Relaxed structures from a DFT study of Pt on Al's site in ScAl7N8 (Cm)

They can include metastable forms and reference structures, such as a clean host or a free molecule. Learned potentials proposed many of the starting structures, and made any amorphous part.

A periodic cell (Al27N32PtSc4, charge -2, atomic moments summing to 0.7 μB), relaxed in r2SCAN with forces of up to 0.18 eV/Å left:
64
Lattice="-5.0116 6.3218 5.4805 5.0116 6.3218 -5.4805 -5.0257 6.3218 -5.484" pbc="T T T"
Al 0.011 11.033 -8.157
N -0.642 9.458 -7.394
Al -2.516 9.461 -7.303
Al -2.45 12.642 -7.283
N -0.55 12.643 -7.288
Sc -0.006 9.314 -5.458
Al -4.99 9.467 -5.46
N -3.062 9.474 -5.467
N 2.081 9.466 -5.465
N -2.94 12.643 -5.456
Al -4.992 15.818 -5.46
N -3.064 15.811 -5.469
Sc -5.02 12.642 -5.395
Pt 0.483 6.312 -5.146
Al -2.45 11.044 -4.554
N -0.569 11.099 -4.553
Al -2.45 14.242 -4.555
Al -2.593 7.848 -4.519
Al 2.597 7.925 -4.503
N -5.617 10.924 -4.526
N -5.616 14.36 -4.526
N -5.55 8.021 -4.438
N -5.551 17.265 -4.439
N -0.782 7.842 -4.33
Al -5.011 11.058 -2.755
Al 0.039 11.055 -2.784
Al -5.011 14.227 -2.755
N -3.118 4.733 -2.659
N 1.955 4.741 -2.682
Al 0.026 4.785 -2.689
Al -4.999 7.93 -2.677
N -3.116 7.909 -2.66
Al 0.027 7.855 -2.69
N 1.955 7.9 -2.684
N -3.077 11.036 -2.749
N -3.077 14.249 -2.75
N -5.66 12.643 -2.134
N -0.581 12.642 -2.074
N -5.652 9.505 -1.914
Al -2.46 12.643 -1.927
N -0.529 3.14 -1.81
Al -2.442 3.157 -1.814
Al -2.508 6.321 -1.801
N -0.62 6.321 -1.833
Al -7.527 9.502 -1.823
Al -2.44 9.484 -1.814
N -0.527 9.5 -1.812
Al -7.475 12.643 -1.841
N -2.484 12.645 -0.058
Al -4.988 6.321 0.03
N -3.038 6.321 0.046
N -2.928 9.497 0.014
Sc -5.016 9.65 0.023
N -8.096 12.642 -0.031
Sc -0.178 12.643 -0.043
N -5.581 7.864 0.928
Al -2.465 4.714 0.95
Al -2.464 7.926 0.95
Al -2.417 11.04 0.977
Al -7.608 11.114 0.961
N -5.799 11.116 1.154
N -3.092 4.725 2.744
Al -4.973 7.908 2.697
N -3.092 7.916 2.744

A periodic cell (Al27N32PtSc4, atomic moments summing to 0.8 μB), relaxed in r2SCAN with forces of up to 0.10 eV/Å left:
64
Lattice="-5.0116 6.3218 5.4805 5.0116 6.3218 -5.4805 -5.0257 6.3218 -5.484" pbc="T T T"
Al -0.011 11.07 -8.206
N -0.643 9.49 -7.441
Al -2.516 9.472 -7.328
Al -2.441 12.642 -7.276
N -0.539 12.642 -7.281
Al -5.006 9.422 -5.464
Sc -0.017 9.407 -5.483
N 2.05 9.45 -5.48
N -3.042 9.455 -5.465
N -2.969 12.642 -5.463
N -3.042 15.83 -5.465
Al -5.006 15.863 -5.464
Sc -5.048 12.642 -5.376
Al -2.459 11.067 -4.552
Al -2.458 14.217 -4.552
N -5.606 7.896 -4.521
Al -2.443 7.939 -4.462
Al 2.515 7.878 -4.541
N -5.628 10.883 -4.54
N -0.58 11.136 -4.517
N -5.627 14.401 -4.54
N -5.606 17.388 -4.521
N -0.619 7.911 -4.267
Al -4.962 10.975 -2.811
Al -4.962 14.309 -2.811
N -3.114 4.737 -2.694
N 1.963 4.762 -2.696
Al -5.022 7.892 -2.725
N -3.114 7.903 -2.694
N 1.963 7.879 -2.696
N -3.062 11.029 -2.746
Al 0 11.069 -2.749
N -3.063 14.255 -2.746
Al 0.068 4.761 -2.603
Al 0.067 7.879 -2.603
N -5.572 12.642 -2.259
N -5.654 9.472 -1.961
Al -7.433 12.642 -1.989
Al -2.535 12.642 -1.854
N -0.629 12.642 -1.907
N -0.529 3.135 -1.796
Al -2.441 3.156 -1.813
Al -2.503 6.32 -1.807
N -0.613 6.32 -1.827
Al -7.527 9.491 -1.847
Al -2.44 9.484 -1.812
N -0.528 9.505 -1.796
Pt -5.283 12.642 -0.178
N -7.645 12.642 -0.054
Al -4.976 6.32 0.032
N -3.025 6.32 0.041
N -2.962 9.512 0.001
Sc -5.028 9.555 -0.002
Sc -9.84 12.642 -0.048
N -3.114 12.642 -0.029
Al -2.479 4.691 0.93
Al -2.479 7.949 0.929
Al -2.497 11.084 0.939
N -5.591 7.825 0.963
Al -7.455 11.023 1.019
N -5.631 11.051 1.213
N -3.106 4.738 2.741
Al -5.012 7.894 2.731
N -3.106 7.902 2.74

A periodic cell (Al27N32PtSc4, atomic moments summing to 2.4 μB), relaxed in r2SCAN:
64
Lattice="-5.0116 6.3218 5.4805 5.0116 6.3218 -5.4805 -5.0257 6.3218 -5.484" pbc="T T T"
Al 0.022 11.045 -8.187
N -0.645 9.477 -7.417
Al -2.524 9.475 -7.323
Al -2.446 12.642 -7.306
N -0.539 12.642 -7.302
N 2.275 6.32 -5.469
Sc -0.014 9.437 -5.481
Al -4.987 9.476 -5.463
N -3.049 9.485 -5.474
N 2.064 9.466 -5.474
N -2.952 12.642 -5.483
Al -4.987 15.808 -5.462
N -3.049 15.799 -5.473
Sc -5.024 12.642 -5.449
Al -2.464 11.069 -4.551
Al -2.464 14.215 -4.551
Al -2.551 7.882 -4.526
Al 2.602 7.942 -4.514
N -5.562 8.009 -4.47
N -5.621 10.949 -4.521
N -0.585 11.139 -4.519
N -5.621 14.335 -4.521
N -5.562 17.275 -4.47
N -0.691 7.882 -4.374
Al -4.992 11.011 -2.777
Al 0.028 11.067 -2.759
Al -4.992 14.273 -2.776
N -3.094 4.726 -2.694
Al 0.032 4.757 -2.676
N 1.938 4.754 -2.724
Al -4.989 7.917 -2.707
N -3.094 7.915 -2.694
Al 0.032 7.883 -2.677
N 1.938 7.887 -2.723
N -3.082 11.046 -2.735
N -3.082 14.237 -2.735
N -5.625 12.642 -2.046
N -0.599 12.642 -1.991
N -0.62 6.32 -1.893
N -5.656 9.486 -1.937
Al -7.522 12.642 -1.85
Al -2.469 12.642 -1.889
N -0.529 3.143 -1.813
Al -2.442 3.155 -1.819
Al -2.508 6.32 -1.825
Al -7.535 9.488 -1.842
Al -2.441 9.486 -1.819
N -0.528 9.497 -1.813
Pt -4.891 12.642 -0.056
Al -4.987 6.32 0.022
N -3.038 6.32 0.023
Sc -5.025 9.525 0
N -2.948 9.496 0.006
N -8.017 12.642 -0.016
Sc -0.072 12.642 -0.017
Al -2.475 4.722 0.937
Al -2.475 7.918 0.937
N -5.596 7.823 0.961
Al -2.41 11.02 0.966
Al -7.563 11.081 0.954
N -5.703 11.081 1.107
N -3.089 4.739 2.743
Al -4.984 7.895 2.721
N -3.089 7.902 2.743

A periodic cell (Al27N32PtSc4, charge +2, atomic moments summing to 0.8 μB), relaxed in r2SCAN:
64
Lattice="-5.0116 6.3218 5.4805 5.0116 6.3218 -5.4805 -5.0257 6.3218 -5.484" pbc="T T T"
Al -0.01 11.067 -8.208
N -0.627 9.48 -7.414
Al -2.51 9.47 -7.326
Al -2.43 12.642 -7.283
N -0.532 12.642 -7.287
Al -5.007 9.449 -5.469
N -3.039 9.466 -5.465
Sc -0.001 9.479 -5.48
N 2.052 9.464 -5.481
N -2.979 12.642 -5.478
Al -5.006 15.835 -5.468
N -3.038 15.818 -5.465
Sc -5.055 12.642 -5.435
Al -2.467 11.083 -4.553
Al -2.467 14.201 -4.553
N -5.604 7.918 -4.528
Al 2.53 7.897 -4.541
Al -2.505 7.951 -4.469
N -5.621 10.921 -4.517
N -0.584 11.149 -4.506
N -5.621 14.363 -4.517
N -5.604 17.366 -4.528
N -0.62 7.825 -4.337
Al -4.936 10.968 -2.806
Al -4.936 14.317 -2.805
N -3.112 4.732 -2.705
N 1.973 4.756 -2.71
Al -5.021 7.895 -2.728
N -3.112 7.909 -2.705
N 1.973 7.885 -2.71
N -3.057 11.035 -2.741
Al 0.002 11.075 -2.738
N -3.058 14.249 -2.741
Al 0.099 4.763 -2.613
Al 0.1 7.877 -2.613
N -5.556 12.642 -2.089
Al -7.469 12.642 -1.978
N -0.62 6.32 -1.9
N -5.638 9.482 -1.934
Al -2.534 12.642 -1.857
N -0.635 12.642 -1.889
Al -2.444 3.161 -1.819
N -0.529 3.16 -1.825
Al -2.517 6.32 -1.824
Al -7.521 9.492 -1.845
Al -2.443 9.479 -1.819
N -0.528 9.48 -1.825
Pt -5.327 12.642 -0.083
Al -4.969 6.32 0.025
N -3.019 6.32 0.027
Sc -5.013 9.483 0.001
N -2.959 9.498 0
Sc -9.86 12.642 -0.037
N -7.655 12.642 -0.041
N -3.162 12.642 -0.016
Al -2.477 4.709 0.934
Al -2.477 7.932 0.934
Al -2.482 11.065 0.939
N -5.595 7.813 0.974
Al -7.517 11.011 1.012
N -5.631 11.137 1.144
N -3.1 4.742 2.746
Al -5.01 7.887 2.743
N -3.1 7.898 2.746

A periodic cell (Al27N32PtSc4, charge +1), relaxed in r2SCAN:
64
Lattice="-5.0116 6.3218 5.4805 5.0116 6.3218 -5.4805 -5.0257 6.3218 -5.484" pbc="T T T"
Al 0.065 10.936 -8.237
N -0.64 9.433 -7.427
Al -2.513 9.467 -7.339
Al -2.478 12.561 -7.266
Al -2.573 15.843 -7.338
N -0.521 12.373 -7.134
N -2.963 6.327 -5.483
Al 0.031 6.32 -5.467
N 1.991 6.341 -5.458
N -3.01 9.504 -5.469
Sc -0.048 9.511 -5.485
N 2.025 9.518 -5.491
Al -4.945 9.6 -5.506
N -2.963 12.647 -5.467
Al -4.99 15.817 -5.453
N -3.027 15.806 -5.481
Sc -5.034 6.378 -5.43
Al -2.471 7.891 -4.569
Al 2.502 7.96 -4.57
N -5.649 8.176 -4.575
N -0.585 7.81 -4.492
N -5.593 11.051 -4.541
Al -2.458 11.093 -4.522
Al -2.462 14.211 -4.534
N -5.606 14.343 -4.491
N -5.606 17.305 -4.496
N -0.594 11.153 -4.428
Al 0.021 4.745 -2.77
Al -4.956 11.132 -2.806
N -3.06 4.701 -2.746
N 1.929 4.736 -2.731
N -3.083 7.869 -2.709
Al 0.044 7.871 -2.743
N 2.019 7.862 -2.713
N -3.067 11.058 -2.718
Al 0.021 11.089 -2.692
Al -4.978 14.225 -2.741
N -3.07 14.231 -2.726
Pt -5.18 7.758 -2.639
N -5.708 9.63 -2.055
N -0.633 6.315 -1.976
N -0.611 12.656 -1.888
Al -2.434 3.151 -1.825
N -0.521 3.173 -1.834
Al -2.51 6.266 -1.823
Al -2.442 9.502 -1.81
N -0.519 9.46 -1.819
N -5.545 12.649 -1.825
Al -7.467 12.651 -1.83
Al -2.493 12.653 -1.83
Sc -5.034 9.454 -0.075
N -3.012 6.331 0.028
Sc -0.01 6.383 -0.036
N -2.963 9.49 -0.006
Al -4.933 6.29 0.135
Al -2.452 4.742 0.945
Al -7.465 11.077 0.925
N -5.579 11.129 0.943
Al -2.47 11.052 0.94
N -5.591 7.814 0.997
Al -2.46 7.932 0.951
N -3.093 4.773 2.75
Al -4.98 7.893 2.759
N -3.079 7.886 2.756

A periodic cell (Al27N32PtSc4, charge +1, atomic moments summing to 1.6 μB), relaxed in r2SCAN with forces of up to 0.12 eV/Å left:
64
Lattice="-5.0116 6.3218 5.4805 5.0116 6.3218 -5.4805 -5.0257 6.3218 -5.484" pbc="T T T"
Al 0.052 10.964 -8.24
N -0.644 9.454 -7.427
Al -2.519 9.473 -7.339
Al -2.477 12.586 -7.279
Al -2.58 15.85 -7.312
N -0.537 12.428 -7.182
Sc -5.015 6.327 -5.473
Al 0.022 6.319 -5.465
N 1.974 6.326 -5.466
N -3.021 9.492 -5.471
Sc -0.035 9.499 -5.49
N 2.036 9.503 -5.491
Al -4.953 9.554 -5.509
N -2.971 12.644 -5.474
N -3.046 15.805 -5.466
Al -4.998 15.807 -5.45
Al -2.458 7.887 -4.579
Al 2.499 7.931 -4.58
N -5.654 8.073 -4.639
N -0.579 7.812 -4.487
N -5.598 10.996 -4.512
Al -2.467 11.087 -4.531
N -0.597 11.149 -4.46
Al -2.471 14.21 -4.536
N -5.605 14.327 -4.491
N -5.613 17.295 -4.495
Al 0.022 4.758 -2.756
Al -4.958 11.131 -2.772
N -3.068 4.711 -2.739
N 1.928 4.746 -2.729
Pt -5.109 7.857 -2.665
N -3.047 7.893 -2.716
Al 0.05 7.879 -2.737
N 2.019 7.88 -2.717
N -3.07 11.055 -2.721
Al 0.019 11.088 -2.717
Al -4.979 14.238 -2.739
N -3.074 14.236 -2.726
N -0.628 6.326 -1.958
N -5.711 9.663 -1.929
N -0.622 12.648 -1.918
Al -2.435 3.153 -1.828
N -0.523 3.177 -1.841
Al -2.505 6.27 -1.82
Al -2.427 9.516 -1.802
N -0.511 9.47 -1.823
Al -7.46 12.653 -1.838
N -5.543 12.667 -1.828
Al -2.5 12.653 -1.836
N -3.016 6.323 0.026
Sc -0.019 6.348 -0.013
Sc -5.013 9.473 -0.011
N -2.944 9.485 0
N -7.957 12.644 -0.009
Al -4.949 6.301 0.105
Al -2.458 4.726 0.948
Al -7.47 11.075 0.933
Al -2.469 11.055 0.943
N -5.601 7.806 0.991
Al -2.457 7.922 0.951
N -5.591 11.148 0.968
N -3.093 4.773 2.75
Al -4.986 7.889 2.754
N -3.082 7.89 2.752

A periodic cell (Al27N32PtSc4, charge +3), relaxed in r2SCAN with forces of up to 0.17 eV/Å left:
64
Lattice="-5.0116 6.3218 5.4805 5.0116 6.3218 -5.4805 -5.0257 6.3218 -5.484" pbc="T T T"
Al 0.058 10.95 -8.262
N -0.652 9.474 -7.422
Al -2.529 9.472 -7.342
Al -2.541 12.588 -7.277
Al -2.664 15.829 -7.308
N -0.547 12.535 -7.237
Al 0.016 6.315 -5.453
N 1.977 6.321 -5.465
N -3.023 9.486 -5.469
Sc -0.04 9.492 -5.488
N 2.045 9.481 -5.479
Al -4.923 9.579 -5.52
N -2.984 12.642 -5.472
N -3.041 15.805 -5.464
Al -5.004 15.801 -5.448
Al -2.463 7.881 -4.599
Al 2.416 7.912 -4.56
N -0.594 7.805 -4.485
N -5.667 8.081 -4.534
N -5.607 10.964 -4.487
Al -2.467 11.086 -4.537
N -0.596 11.157 -4.486
Al -2.485 14.207 -4.529
N -5.614 14.33 -4.483
N -5.615 17.307 -4.507
Al -4.93 11.151 -2.779
N -3.08 4.706 -2.729
N 1.916 4.744 -2.725
Al 0.007 4.753 -2.738
Pt -5.185 7.894 -2.711
N -3.123 7.892 -2.722
Al 0.013 7.872 -2.73
N 1.978 7.871 -2.712
N -3.067 11.049 -2.721
Al 0.01 11.084 -2.732
Al -4.985 14.238 -2.734
N -3.084 14.231 -2.723
N -5.716 9.561 -1.99
N -0.654 6.324 -1.944
N -0.628 12.645 -1.933
Al -2.444 3.141 -1.824
N -0.529 3.156 -1.817
Al -2.521 6.251 -1.805
Al -2.429 9.53 -1.789
N -0.522 9.47 -1.825
Al -7.475 12.647 -1.835
N -5.553 12.641 -1.814
Al -2.508 12.654 -1.84
N -3.019 6.316 0.033
Sc -0.043 6.345 0.004
Sc -5.028 9.497 0.027
N -2.97 9.484 0.003
N -7.989 12.639 -0.007
Sc -0.007 12.628 -0.03
Al -4.931 6.317 0.132
Al -7.488 11.078 0.941
Al -2.48 11.051 0.948
Al -2.47 4.715 0.955
N -5.603 7.825 0.986
Al -2.466 7.924 0.959
N -5.606 11.15 0.984
N -3.093 4.758 2.755
Al -4.98 7.888 2.751
N -3.082 7.884 2.757

A periodic cell (Al27N32PtSc4, charge +3, atomic moments summing to 1.6 μB), relaxed in r2SCAN with forces of up to 0.19 eV/Å left:
64
Lattice="-5.0116 6.3218 5.4805 5.0116 6.3218 -5.4805 -5.0257 6.3218 -5.484" pbc="T T T"
Al 0.053 10.933 -8.265
N -0.651 9.462 -7.421
Al -2.526 9.466 -7.341
Al -2.54 12.587 -7.282
Al -2.648 15.827 -7.321
N -0.512 12.502 -7.211
Al 0.022 6.313 -5.457
N 1.984 6.328 -5.46
Sc 4.977 6.345 -5.471
N -3.024 9.489 -5.465
Sc -0.049 9.491 -5.484
N 2.031 9.491 -5.483
Al -4.935 9.589 -5.525
N -2.967 12.641 -5.474
Al -4.998 15.804 -5.451
N -3.033 15.803 -5.471
Al -2.461 7.874 -4.605
Al 2.425 7.927 -4.556
N -0.597 7.799 -4.484
N -5.675 8.158 -4.524
N -5.615 10.985 -4.498
Al -2.463 11.083 -4.526
N -0.595 11.154 -4.464
Al -2.482 14.211 -4.526
N -5.614 14.329 -4.489
N -5.618 17.305 -4.51
Al 0.011 4.745 -2.755
Al -4.945 11.154 -2.781
N -3.081 4.703 -2.735
N 1.925 4.742 -2.726
Pt -5.119 7.842 -2.684
N -3.103 7.879 -2.713
Al 0.015 7.871 -2.732
N 1.972 7.867 -2.711
N -3.073 11.05 -2.718
Al 0.009 11.085 -2.711
Al -4.991 14.232 -2.734
N -3.088 14.229 -2.725
N -5.723 9.586 -2.057
N -0.644 6.314 -1.948
N -0.625 12.649 -1.913
Al -2.448 3.139 -1.822
N -0.531 3.164 -1.823
Al -2.504 6.232 -1.8
Al -2.427 9.531 -1.781
N -0.525 9.465 -1.82
Al -7.484 12.648 -1.83
N -5.559 12.644 -1.813
Al -2.507 12.656 -1.834
N -3.022 6.319 0.03
Sc -0.029 6.355 -0.005
Sc -5.053 9.478 -0.022
N -2.986 9.483 0.001
N -8.007 12.641 -0.004
Al -4.939 6.31 0.149
Al -2.486 11.046 0.943
Al -7.488 11.079 0.932
Al -2.482 4.717 0.957
N -5.603 7.824 0.993
Al -2.469 7.929 0.958
N -5.601 11.138 0.967
N -3.099 4.761 2.756
Al -4.981 7.891 2.757
N -3.085 7.884 2.756

A periodic cell (Al27N32PtSc4, charge -1, atomic moments summing to 1.6 μB), relaxed in r2SCAN with forces of up to 0.13 eV/Å left:
64
Lattice="-5.0116 6.3218 5.4805 5.0116 6.3218 -5.4805 -5.0257 6.3218 -5.484" pbc="T T T"
Al 0.04 10.959 -8.226
N -0.641 9.411 -7.446
Al -2.511 9.48 -7.347
Al -2.47 12.6 -7.285
Al -2.557 15.827 -7.339
N -0.612 12.251 -7.072
N -2.937 6.338 -5.486
N 1.979 6.332 -5.461
N -3.014 9.512 -5.485
Sc -0.047 9.536 -5.503
N 2.019 9.526 -5.497
Al -4.966 9.552 -5.494
N -2.986 12.656 -5.461
N -3.042 15.805 -5.464
Sc -5.021 6.381 -5.387
Al -4.989 15.816 -5.449
Al -2.438 7.91 -4.562
N -5.673 8.12 -4.633
N -0.55 7.824 -4.534
Al 2.515 7.956 -4.548
N -5.598 11.026 -4.531
Al -2.467 11.099 -4.521
Al -2.472 14.212 -4.532
N -5.608 14.327 -4.501
N -5.619 17.284 -4.489
N -0.603 11.152 -4.4
Al 0.024 4.752 -2.782
Al 0.006 7.887 -2.752
Al -4.975 11.097 -2.777
N -3.067 4.72 -2.748
N 1.921 4.74 -2.745
N -2.872 7.942 -2.746
N 1.926 7.881 -2.718
N -3.073 11.073 -2.713
Al 0.03 11.1 -2.677
Al -4.978 14.217 -2.749
N -3.069 14.241 -2.718
Pt -5.105 7.684 -2.578
N -0.621 6.304 -1.977
N -5.732 9.663 -1.971
Al -2.517 6.329 -1.861
N -0.607 12.661 -1.871
Al -2.435 3.172 -1.825
N -0.524 3.186 -1.847
Al -2.416 9.504 -1.826
N -0.497 9.49 -1.802
Al -7.459 12.653 -1.831
N -5.543 12.659 -1.842
Al -2.488 12.658 -1.821
Sc -5.027 9.421 -0.096
N -3.018 6.33 0.017
Sc -0.019 6.356 -0.042
N -2.947 9.49 -0.013
Al -4.979 12.639 0
Al -4.965 6.29 0.107
Al -2.457 4.741 0.943
Al -2.462 7.929 0.936
Al -7.458 11.08 0.921
N -5.579 11.128 0.934
Al -2.474 11.052 0.934
N -5.61 7.795 1.016
N -3.091 4.785 2.748
N -3.082 7.891 2.747
Al -4.989 7.892 2.767

A periodic cell (Al27N32PtSc4, charge -3), relaxed in r2SCAN with forces of up to 0.24 eV/Å left:
64
Lattice="-5.0116 6.3218 5.4805 5.0116 6.3218 -5.4805 -5.0257 6.3218 -5.484" pbc="T T T"
Al 0.028 11.053 -8.205
N -0.625 9.425 -7.497
Al -2.491 9.483 -7.379
Al -2.432 12.629 -7.3
Al -2.563 15.788 -7.332
N -0.62 12.361 -7.114
N -2.946 9.523 -5.528
Sc -0.149 9.528 -5.519
N 1.908 9.535 -5.519
Al -4.957 9.449 -5.407
N -2.981 12.648 -5.448
Al 0.017 12.604 -5.423
Al -4.984 15.822 -5.425
N -3.058 15.779 -5.438
Sc -4.949 6.396 -5.346
Al 2.325 7.912 -4.559
N -0.55 7.799 -4.545
Al -2.502 7.869 -4.51
N -5.627 10.965 -4.517
Al -2.462 11.092 -4.518
Al -2.464 14.2 -4.525
N -5.604 14.308 -4.515
N -5.616 17.304 -4.488
N -0.605 11.16 -4.39
Pt -4.585 7.986 -3.226
Al 0.051 4.715 -2.756
N 1.936 4.74 -2.754
Al -4.988 10.996 -2.757
Al -4.968 14.212 -2.761
N -3.057 4.712 -2.74
Al -0.1 7.871 -2.72
N 1.851 7.866 -2.702
N -3.066 11.056 -2.705
Al 0.041 11.11 -2.672
N -3.06 14.226 -2.711
N -2.547 7.925 -2.609
N -0.576 6.233 -1.922
N -5.768 9.624 -1.877
Al -7.433 12.619 -1.864
N -5.532 12.641 -1.89
N -0.608 12.655 -1.862
Al -2.442 3.158 -1.804
N -0.518 3.159 -1.828
Al -2.477 6.286 -1.819
Al -2.362 9.524 -1.782
N -0.451 9.533 -1.767
Al -2.49 12.644 -1.801
Sc -5.011 9.415 -0.089
N -7.847 12.596 -0.054
N -3.027 6.312 0.033
Sc -0.001 6.301 -0.004
N -2.923 9.489 0.011
Al -5.056 12.6 -0.018
N -3.134 12.599 -0.005
N -0.921 1.715 0.689
Al -2.489 4.698 0.936
Al -2.457 7.913 0.929
Al -7.445 11.045 0.926
Al -2.471 11.066 0.933
N -5.605 7.785 1.011
N -5.579 11.094 0.972
N -3.092 4.762 2.733
N -3.078 7.877 2.739
Al -4.993 7.874 2.774

A periodic cell (Al27N32PtSc4, charge -2, atomic moments summing to 0.8 μB), relaxed in r2SCAN with forces of up to 0.18 eV/Å left:
64
Lattice="-5.0116 6.3218 5.4805 5.0116 6.3218 -5.4805 -5.0257 6.3218 -5.484" pbc="T T T"
Al 0.028 10.945 -8.243
N -0.649 9.392 -7.459
Al -2.518 9.487 -7.354
Al -2.485 12.606 -7.303
N -0.681 12.161 -7.095
N -2.919 6.343 -5.489
N 1.961 6.32 -5.468
Al -4.985 9.504 -5.471
N -3.017 9.52 -5.494
N 2.019 9.523 -5.495
Sc -0.047 9.555 -5.518
N -3.008 12.663 -5.469
Al -4.99 15.812 -5.462
N -3.047 15.806 -5.466
Sc -5.011 6.366 -5.392
N -5.678 8.045 -4.664
Al -2.438 7.925 -4.568
Al 2.54 7.939 -4.553
N -0.547 7.839 -4.548
N -5.598 10.999 -4.522
Al -2.46 11.112 -4.533
Al -2.481 14.212 -4.533
N -5.599 14.316 -4.512
N -5.627 17.271 -4.496
N -0.593 11.176 -4.42
N -3.074 4.721 -2.754
N 1.898 4.739 -2.755
Al 0.006 4.756 -2.783
Al -0.002 7.899 -2.761
N -2.834 7.995 -2.761
Al -4.966 11.102 -2.77
Al -4.976 14.212 -2.757
N 1.918 7.887 -2.727
N -3.064 11.091 -2.721
Al 0.035 11.107 -2.696
N -3.073 14.246 -2.714
Pt -4.995 7.686 -2.275
N -0.639 6.315 -1.988
Al -2.559 6.365 -1.873
Al -7.537 9.498 -1.86
N -5.707 9.703 -1.93
N -5.544 12.668 -1.852
N -0.606 12.655 -1.877
Al -2.436 3.178 -1.822
N -0.529 3.192 -1.844
Al -2.407 9.525 -1.827
N -0.488 9.507 -1.81
Al -7.454 12.653 -1.835
Al -2.483 12.665 -1.819
Sc -0.044 6.331 -0.051
Sc -5.007 9.396 -0.077
Al -4.971 6.344 0.035
N -2.994 6.322 0.029
N -2.924 9.491 -0.008
Al -4.989 12.639 -0.005
Al -2.457 4.733 0.946
Al -2.455 7.925 0.935
Al -7.454 11.079 0.916
N -5.586 11.134 0.935
Al -2.478 11.054 0.934
N -5.633 7.792 1.048
N -3.083 4.782 2.75
N -3.087 7.891 2.745
Al -4.997 7.89 2.778

A periodic cell (Al27N32PtSc4, atomic moments summing to 0.8 μB), relaxed in r2SCAN with forces of up to 0.14 eV/Å left:
64
Lattice="-5.0116 6.3218 5.4805 5.0116 6.3218 -5.4805 -5.0257 6.3218 -5.484" pbc="T T T"
Al 0.048 10.958 -8.229
N -0.642 9.43 -7.434
Al -2.512 9.471 -7.343
Al -2.46 12.569 -7.266
N -0.544 12.33 -7.104
N -2.944 6.328 -5.488
Al 0.024 6.32 -5.473
N 1.977 6.335 -5.461
N -3.011 9.506 -5.476
Sc -0.05 9.518 -5.492
N 2.019 9.521 -5.494
Al -4.956 9.576 -5.515
N -2.978 12.646 -5.465
N -3.044 15.804 -5.469
Sc -5.022 6.37 -5.415
Al -4.997 15.813 -5.449
N -5.653 8.138 -4.66
Al -2.462 7.893 -4.569
Al 2.526 7.955 -4.581
N -0.574 7.817 -4.497
N -5.598 11.03 -4.53
Al -2.466 11.093 -4.52
Al -2.469 14.209 -4.535
N -5.607 14.332 -4.493
N -5.617 17.291 -4.49
N -0.601 11.147 -4.418
Al 0.022 4.754 -2.777
Al -4.97 11.122 -2.781
N -3.065 4.709 -2.748
N 1.926 4.74 -2.733
N -3.034 7.884 -2.723
Al 0.055 7.877 -2.746
N 2.027 7.87 -2.715
N -3.072 11.062 -2.715
Al 0.02 11.091 -2.688
Al -4.978 14.23 -2.742
N -3.07 14.237 -2.723
Pt -5.118 7.751 -2.643
N -0.628 6.32 -1.976
N -5.718 9.685 -1.966
N -0.525 3.188 -1.853
N -0.613 12.653 -1.885
Al -2.436 3.162 -1.827
Al -2.512 6.28 -1.832
Al -7.56 9.528 -1.844
Al -2.44 9.5 -1.815
N -0.514 9.462 -1.817
Al -7.461 12.653 -1.834
N -5.544 12.67 -1.834
Al -2.492 12.654 -1.827
Sc -5.026 9.438 -0.074
N -3.015 6.33 0.026
Sc -0.019 6.365 -0.032
N -2.95 9.486 -0.007
Al -4.954 6.29 0.121
Al -2.458 4.738 0.946
Al -2.461 7.928 0.947
Al -7.461 11.077 0.924
N -5.581 11.133 0.943
Al -2.473 11.054 0.938
N -5.606 7.798 1.007
N -3.097 4.777 2.75
Al -4.989 7.891 2.762
N -3.085 7.889 2.752

A periodic cell (Al27N32PtSc4, atomic moments summing to 2.4 μB), relaxed in r2SCAN with forces of up to 0.15 eV/Å left:
64
Lattice="-5.0116 6.3218 5.4805 5.0116 6.3218 -5.4805 -5.0257 6.3218 -5.484" pbc="T T T"
Al 0.031 10.989 -8.225
N -0.645 9.449 -7.43
Al -2.522 9.478 -7.337
Al -2.488 12.616 -7.294
Al -2.594 15.825 -7.322
N -0.599 12.425 -7.18
Sc -5.021 6.339 -5.454
N -2.942 6.33 -5.488
Al 0.03 6.312 -5.472
N 1.971 6.317 -5.468
Al -4.976 9.53 -5.493
N -3.03 9.487 -5.471
Sc -0.028 9.509 -5.496
N 2.034 9.507 -5.492
N -2.978 12.645 -5.466
N -3.053 15.806 -5.454
Al -4.994 15.812 -5.443
Al -2.42 7.891 -4.573
N -5.691 8.056 -4.628
N -0.543 7.813 -4.518
Al 2.484 7.928 -4.549
N -5.604 10.991 -4.511
Al -2.476 11.084 -4.529
N -0.605 11.149 -4.451
Al -2.477 14.21 -4.535
N -5.614 14.326 -4.494
N -5.616 17.296 -4.49
Al 0.03 4.749 -2.758
Al -4.98 11.098 -2.761
N -3.076 4.727 -2.734
N 1.925 4.741 -2.735
Pt -4.968 7.865 -2.669
N -2.835 7.921 -2.734
Al 0.018 7.88 -2.738
N 1.933 7.882 -2.716
N -3.08 11.053 -2.715
Al 0.025 11.096 -2.712
Al -4.986 14.235 -2.742
N -3.079 14.239 -2.723
N -0.6 6.303 -1.948
N -5.749 9.646 -1.916
N -0.625 12.652 -1.911
Al -2.442 3.162 -1.826
N -0.53 3.171 -1.842
Al -2.475 6.296 -1.835
Al -2.393 9.511 -1.811
N -0.486 9.493 -1.809
Al -7.462 12.65 -1.836
N -5.547 12.661 -1.834
Al -2.506 12.652 -1.833
N -3.028 6.325 0.013
Sc -0.013 6.341 -0.007
Sc -5.02 9.463 -0.031
N -2.943 9.488 -0.008
Al -4.977 6.301 0.08
Al -2.463 4.73 0.945
Al -2.466 7.922 0.941
Al -7.474 11.078 0.933
Al -2.471 11.052 0.942
N -5.608 7.804 0.994
N -5.595 11.143 0.966
N -3.094 4.778 2.746
N -3.084 7.89 2.75
Al -4.991 7.887 2.754
